Computed values

r2SCAN run on carbon diffusing through bulk copper (remark: this method missed its lab check) finished: Q_d, including any defect formation = 1.16 eV
PBEsol run on gold diffusion along the Σ5 (210)[001] symmetric tilt grain boundary in fcc rhodium (remark: the same calculation in r2SCAN missed its lab check) finished: [001] diffusion activation energy, migration plus any defect formation = 2.73 eV, [1-20] diffusion activation energy, migration plus any defect formation = 2.92 eV, change in diffusion activation energy from bulk to boundary (direction of lowest activation energy) = -1.07 eV, activation energy in the easiest direction minus the bulk value, plus the segregation energy = -1.83 eV
r2SCAN run on Sb diffusion along the [1-210] symmetric tilt boundary with a (10-12) boundary plane in hcp Ru (remark: this method missed its lab check) finished: [1-210] diffusion activation energy, migration plus any defect formation = 3.44 eV, [10-1-1] diffusion activation energy, migration plus any defect formation = 3.91 eV, change in diffusion activation energy from bulk to boundary (direction of lowest activation energy) = -1.30 eV, activation energy in the easiest direction minus the bulk value, plus the segregation energy = -1.67 eV
PBEsol run on boron diffusion along the Σ5 (310)[001] symmetric tilt grain boundary in fcc iridium (remark: the same calculation in r2SCAN missed its lab check) finished: [001] diffusion activation energy, migration plus any defect formation = 1.27 eV, [1-30] diffusion activation energy, migration plus any defect formation = 1.17 eV, change in diffusion activation energy from bulk to boundary (direction of lowest activation energy) = -1.33 eV, activation energy in the easiest direction minus the bulk value, plus the segregation energy = -3.28 eV
RPBE run on Pd diffusion along the Rh(111)/Ti-terminated TiN(111) coincidence interface, domain-matched at 16:13 surface unit cells, 13.9° twist, TiN carrying strains of -0.4% and -0.4% (remark: the same calculation in r2SCAN missed its lab check; an idealized interface; metastable, as the host can rebuild around the defect) finished: [-101] diffusion activation energy, migration plus any defect formation = 2.93 eV, [1-21] diffusion activation energy, migration plus any defect formation = 2.93 eV, change in diffusion activation energy from bulk to boundary (direction of lowest activation energy) = -0.38 eV, activation energy in the easiest direction minus the bulk value, plus the segregation energy = -0.54 eV
r2SCAN run on Ti diffusion along the Σ19 (331)[1-10] symmetric tilt grain boundary in fcc Al (remark: this method missed its lab check) finished: [1-10] diffusion activation energy, migration plus any defect formation = 1.39 eV, [11-6] diffusion activation energy, migration plus any defect formation = 1.77 eV, change in diffusion activation energy from bulk to boundary (direction of lowest activation energy) = -0.93 eV, activation energy in the easiest direction minus the bulk value, plus the segregation energy = -1.01 eV
r2SCAN run on Al diffusion along the Σ19 (116)[1-10] symmetric tilt grain boundary in bcc Mo (remark: this method missed its lab check) finished: [1-10] diffusion activation energy, migration plus any defect formation = 1.52 eV